{"formula": "SnZnSeTe", "sg": "#156", "xc": "SevenNet-l3i5 (machine-learned potential)", "remark": "without LO-TO splitting", "highest-frequency Γ mode without LO–TO splitting [cm⁻¹]": 192}
{"formula": "AlInO₃", "sg": "#194", "xc": "PBE", "static relative permittivity": 10.7}
{"formula": "CdMg₃S₂Se₂", "sg": "#156", "xc": "PBEsol", "reciprocal of the direction-averaged inverse hole effective mass [m0]": 0.442}
{"formula": "BiSbTe₃", "case": "freestanding sheet, +3.2% biaxial strain in its plane", "xc": "PBE+rVV10L", "ionization potential [eV]": 5.27}